At the r2SCAN meta-GGA level, MoB (space group I41/amd) (-1.5% uniaxial strain along [001]) shows a cell length a of 3.127 Å, a unit-cell parameter c of 16.71 Å, a ρ of 8.677 g/cm^3, an average distance from each atom to its closest neighbor of 2.092 Å, a minimum first-shell coordination distance d_min of Mo of 2.318 Å and a longest Mo bond length in the first coordination shell of 2.466 Å. In experiments on unstrained MoB (tetragonal, I41/amd), the density is 8.77 g/cm³ (X-ray density). In experiments on unstrained MoB (α, MoB type, I41/amd), a = 3.11, c = 16.97 Å.
According to AM05, ZnIr₂Ta₂ (space group P4/mbm) (remark: doubtful: it includes the strain energy of another functional's geometry) has an E_f of -0.32 eV atom⁻¹.
According to GGA-PBEsol, VInCaF₆ (space group P312) has an E_f of -2.89 eV atom⁻¹.
According to GFN1-xTB (tight binding), NiNb₇ (space group R3̄m) has a cell volume per atom of 18.6 Å3/atom.
According to r2SCAN meta-GGA, UAg₂F₈ (space group I4/mmm) has an E_f of -2.65 eV atom⁻¹.
According to rVV10, C₆H₂Br₂N₂O (space group P2₁2₁2₁) (at 3 GPa) has a lowest zone-center optical phonon frequency (negative if imaginary) of 24.22 1/cm.
According to r2SCAN meta-GGA, Sn₂AgScSe₄ (space group P1) has a cell volume per atom of 24.8 Å3/atom.
According to rSCAN, BeMg3S2Se2 (space group R3m) (-1.5% biaxial strain in the (10-10) plane) has a computed band-gap energy of 3.09 eV.